* interstitial C at the coincidence interface of B20 CoSi(001) with TiN(001), one solute atom per 0.77 nm², with TiN strained -2.4% and -2.4% to fit a 4:9 surface-cell match at 0° rotation: r²SCAN (remark: not checked against measurements; an idealized interface, with no sites tried inside the TiN; r2SCAN probably overstates its magnetism; the host has moments that may be an artifact; the interface was relaxed in a higher electronic state) free surface segregation energy, bulk CoSi interstitial site → CoSi fracture surface (negative when surface-bound) -2.69 eV